First-principles data

- SrPdIn2 (space group Cmcm): r²SCAN ratio of absorption cross-section to particle volume for a small sphere suspended in water at wavelengths of 400 to 700 nm 19 μm²/μm³, ratio of absorption cross-section to particle volume for a small sphere suspended in water at wavelengths of 700 to 1350 nm 6.1 μm²/μm³
- Sc3Pt12Al (space group P4/mmm): r²SCAN Sc 3d contribution to N(EF) in states per eV per Sc atom 0.16, Pt 5d contribution to N(EF) in states per eV per Pt atom 0.76, Al 3p contribution to N(EF) in states per eV per Al atom 0.087
- Ca3Se2S (space group P-3m1): r2SCAN+rVV10 density of states effective mass for electrons 1.0 m_0, effective density of states in the conduction band at room temperature 2.6e+19 per cm³, spacing of the two lowest CBs 1.66 eV, valence-band hole effective mass 0.75 m_0, density of states effective mass of holes 1.2 m_0, valence band effective density of states Nv at room temperature 3.2e+19 per cm³
- VMnAl (space group I4mm): r²SCAN V 3d contribution to N(EF) in states per eV per V atom 0.43, Mn 3d contribution to N(EF) in states per eV per Mn atom 0.25, Al 3p contribution to N(EF) in states per eV per Al atom 0.11
- Zr4Ru3Rh (space group Pmmm): r²SCAN elastic shear modulus 68.6 GPa, elastic modulus (E) 183 GPa, transverse contraction ratio 0.34, mass density 9.20 g/cm^3, bulk modulus 187 GPa, Ranganathan–Ostoja-Starzewski anisotropy index 0.11
- CaNiTa2N4 (space group Cmcm): r²SCAN ΔEf -1.10 eV atom⁻¹
- SrMgAu5 (space group I-4m2): r²SCAN real relative permittivity (n² − k²) at 633 nm -12, ε2 at 633 nm 19
- Rb2ThPuSe4 (space group P2/m): r2SCAN+rVV10 density of states at the Fermi level 0.33 per eV per atom
- La8SiP3Cl4 (space group R-3m): r2SCAN+rVV10 hyperbolic spectral bandwidth Δ(ħω) 0.00 eV, average imaginary part of the interband relative permittivity (800–2500 nm) 14
- Y2NiCuC (space group P4/mmm): r²SCAN per-atom electron population of the occupied C(2p) states 3.5, occupied C 2p band center relative to the Fermi level -3.62 eV
- C4H4O4 (space group P21/c): r2SCAN+rVV10 mh* (∥ b) 1.3 m_0, hole mass 2° off [101] 1.5 m_0, effective hole mass mh parallel to [10−1] 49 m_0
- CdPdTeO6 (space group P-31c): r2SCAN + SOC spin splitting of the valence band 0.00 meV, valence-band linear Rashba/Dresselhaus spin-splitting coefficient 0.00 eV Å, conduction-electron spin splitting 0.00 meV, spin-splitting strength α in the conduction band 0.00 eV Å